Relaxed structures from a DFT study of C on As's site next to a vacancy of As in GaAs (F-43m)

They can include metastable forms, forms that only their symmetry keeps from distorting, and reference structures, such as a clean host or a free molecule. Many lattices were held, and may come from another functional. Learned potentials proposed many of the starting structures, and made any amorphous part.

A supercell with the defect (106 As, 1 C and 108 Ga atoms, charge -1, net moment 1 μB), relaxed in HSE06:
215
Lattice="0 0 -17.0037 17.0042 0 0 0 -17.0043 0" pbc="T T T"
Ga 8.484 -14.169 -16.987
Ga 5.706 -11.302 -16.968
As 1.642 -15.525 -15.793
As 7.064 -15.603 -15.605
As 12.756 -15.594 -15.596
As 4.288 -12.773 -15.632
As 9.92 -12.755 -15.582
As 15.616 -12.769 -15.606
As 1.431 -9.926 -15.6
As 7.111 -9.88 -15.565
As 12.763 -9.931 -15.59
As 4.257 -7.063 -15.611
As 9.937 -7.071 -15.586
As 15.589 -7.089 -15.591
As 1.423 -4.25 -15.596
As 7.08 -4.25 -15.594
As 12.769 -4.231 -15.598
As 4.266 -1.415 -15.616
As 9.887 -1.422 -15.617
As 15.65 -1.386 -15.632
Ga 0.124 -14.195 -14.289
Ga 2.846 -16.995 -14.23
Ga 14.203 -17.002 -14.194
Ga 5.688 -14.167 -14.181
Ga 11.339 -14.179 -14.169
Ga 2.851 -11.363 -14.205
Ga 14.189 -11.354 -14.178
Ga 8.509 -11.333 -14.161
Ga 0.011 -8.51 -14.178
Ga 5.67 -8.477 -14.167
Ga 11.346 -8.505 -14.171
Ga 2.841 -5.665 -14.176
Ga 8.504 -5.66 -14.171
Ga 14.175 -5.662 -14.176
Ga 0.015 -2.822 -14.182
Ga 5.667 -2.828 -14.181
Ga 11.329 -2.821 -14.188
Ga 8.49 -0.001 -14.183
As 4.26 -15.593 -12.774
As 9.917 -15.594 -12.752
As 15.65 -15.577 -12.815
As 1.44 -12.77 -12.776
As 12.763 -12.762 -12.755
As 4.26 -9.931 -12.765
As 15.596 -9.927 -12.759
As 1.424 -7.088 -12.756
As 12.759 -7.083 -12.754
As 4.254 -4.25 -12.753
As 9.923 -4.238 -12.753
As 15.597 -4.241 -12.763
As 1.432 -1.396 -12.778
As 7.084 -1.418 -12.754
As 12.764 -1.406 -12.763
As 7.094 -12.757 -12.745
As 9.93 -9.92 -12.743
As 7.088 -7.072 -12.738
Ga 0.009 -17.003 -11.35
Ga 14.198 -14.184 -11.361
Ga 0.012 -11.354 -11.352
Ga 2.851 -14.186 -11.344
Ga 8.501 -14.182 -11.324
Ga 5.668 -11.354 -11.324
Ga 11.342 -11.347 -11.328
Ga 2.843 -8.506 -11.334
Ga 8.501 -8.508 -11.326
Ga 14.176 -8.506 -11.339
Ga 0.008 -5.663 -11.339
Ga 5.667 -5.658 -11.32
Ga 11.338 -5.666 -11.337
Ga 2.845 -2.815 -11.346
Ga 8.502 -2.826 -11.327
Ga 14.181 -2.828 -11.334
Ga 5.661 -0.002 -11.337
Ga 11.331 -0.003 -11.323
As 1.422 -15.592 -9.923
As 7.077 -15.598 -9.906
As 12.754 -15.585 -9.912
As 4.257 -12.785 -9.896
As 9.918 -12.764 -9.904
As 15.593 -12.762 -9.924
As 1.424 -9.934 -9.924
As 7.082 -9.932 -9.904
As 12.755 -9.922 -9.916
As 4.25 -7.076 -9.898
As 9.92 -7.085 -9.915
As 15.591 -7.084 -9.922
As 1.425 -4.236 -9.927
As 7.085 -4.239 -9.905
As 12.754 -4.246 -9.918
As 4.252 -1.413 -9.907
As 9.894 -1.403 -9.886
As 15.61 -1.414 -9.908
Ga 2.829 -17.001 -8.482
Ga 0.009 -14.178 -8.504
Ga 5.655 -14.226 -8.452
Ga 11.304 -14.188 -8.462
Ga 2.838 -11.352 -8.496
Ga 8.49 -11.36 -8.477
Ga 14.166 -11.349 -8.5
Ga 0.004 -8.508 -8.507
Ga 5.662 -8.513 -8.487
Ga 11.333 -8.509 -8.495
Ga 8.5 -5.667 -8.496
Ga 14.172 -5.666 -8.5
Ga 2.836 -5.631 -8.48
Ga 0.039 -2.826 -8.471
Ga 5.678 -2.82 -8.472
Ga 11.328 -2.831 -8.496
Ga 14.173 -0.005 -8.497
Ga 8.447 -0.006 -8.437
As 15.599 -15.595 -7.08
As 1.42 -12.768 -7.076
As 7.058 -12.778 -7.054
As 12.749 -12.769 -7.07
As 4.247 -9.937 -7.068
As 9.913 -9.931 -7.073
As 15.585 -9.925 -7.086
As 1.418 -7.076 -7.095
As 7.084 -7.09 -7.081
As 12.75 -7.084 -7.081
As 9.908 -4.244 -7.076
As 15.589 -4.241 -7.086
As 12.739 -1.407 -7.076
As 4.263 -15.668 -7.013
As 9.841 -15.58 -7.013
As 4.256 -4.212 -7.045
As 1.489 -1.446 -7.03
As 7.004 -1.388 -6.991
Ga 2.859 -14.185 -5.673
Ga 14.179 -14.184 -5.656
Ga 11.307 -11.369 -5.653
Ga 0.004 -11.342 -5.668
Ga 2.838 -8.489 -5.674
Ga 8.495 -8.508 -5.657
Ga 14.169 -8.504 -5.665
Ga 5.68 -5.655 -5.667
Ga 11.325 -5.665 -5.663
Ga 0.032 -5.633 -5.672
Ga 8.47 -2.832 -5.666
Ga 14.167 -2.827 -5.666
Ga 0.028 -0.018 -5.683
Ga 11.304 -0.002 -5.651
Ga 5.649 -11.366 -5.63
Ga 8.327 -14.238 -5.539
Ga 3.065 -2.674 -5.5
Ga 5.422 -0.219 -5.407
As 1.401 -9.89 -4.269
As 4.251 -7.076 -4.254
As 15.594 -7.06 -4.262
As 1.485 -4.204 -4.283
C 4.248 -1.48 -4.293
As 15.603 -1.421 -4.253
As 1.501 -15.652 -4.238
As 12.745 -15.593 -4.247
As 4.233 -12.784 -4.201
As 9.865 -12.796 -4.237
As 15.625 -12.788 -4.244
As 7.072 -9.927 -4.241
As 12.745 -9.938 -4.248
As 9.893 -7.066 -4.243
As 7.012 -4.184 -4.24
As 12.736 -4.235 -4.248
As 9.867 -1.394 -4.236
As 6.796 -15.614 -4.056
Ga 2.855 -0.484 -3.291
Ga 5.43 -2.627 -3.062
Ga 2.805 -11.319 -2.868
Ga 0.023 -2.861 -2.854
Ga 8.406 -16.99 -2.814
Ga 0.066 -14.202 -2.814
Ga 11.314 -14.188 -2.823
Ga 8.46 -11.371 -2.822
Ga 14.185 -11.36 -2.838
Ga 5.654 -8.502 -2.831
Ga 11.317 -8.507 -2.834
Ga 16.994 -8.491 -2.84
Ga 2.825 -5.658 -2.834
Ga 14.161 -5.66 -2.842
Ga 8.454 -5.621 -2.843
Ga 11.307 -2.812 -2.838
Ga 14.176 -0.006 -2.842
Ga 5.287 -14.227 -2.433
As 4.266 -4.204 -1.496
As 1.5 -1.43 -1.475
As 6.957 -1.419 -1.478
As 9.885 -15.595 -1.415
As 15.606 -15.597 -1.431
As 1.495 -12.789 -1.421
As 7.034 -12.777 -1.386
As 12.751 -12.767 -1.423
As 4.252 -9.933 -1.42
As 9.899 -9.937 -1.417
As 15.605 -9.939 -1.424
As 1.417 -7.087 -1.421
As 7.082 -7.079 -1.425
As 12.751 -7.089 -1.42
As 15.594 -4.251 -1.422
As 9.898 -4.235 -1.421
As 12.75 -1.412 -1.422
Ga 3.297 -14.231 -0.406
Ga 5.559 -16.902 -0.102
Ga 8.427 -2.812 -0.05
Ga 0.103 -16.959 -0.048
Ga 11.32 -17.001 -0.009
Ga 14.182 -14.18 -0.011
Ga 0.042 -11.369 -0.02
Ga 11.336 -11.344 -0.001
Ga 2.847 -8.503 -0.013
Ga 8.514 -8.481 -0.002
Ga 14.179 -8.515 -0.01
Ga 0.006 -5.672 -0.003
Ga 5.665 -5.63 -0.044
Ga 11.339 -5.647 -0.01
Ga 2.869 -2.862 -0.014
Ga 14.194 -2.809 -0.012
